DFT results

r2SCAN+rVV10 predicts that the band of the bend of GeH bonded to three Ge (2 modes per cell) at the reacting site before the step O-H* + MoO2Cl2 → O-MoO2Cl* + HCl on Ge(100)-(2×1) with coadsorbed OH and H (one pair per dimer, all OH along one edge of the dimer row) (A_cell = 1.3 nm²) has a position of the band's lowest-lying mode in the harmonic approximation of 529 cm-1 and a highest harmonic frequency in the band of 552 cm-1.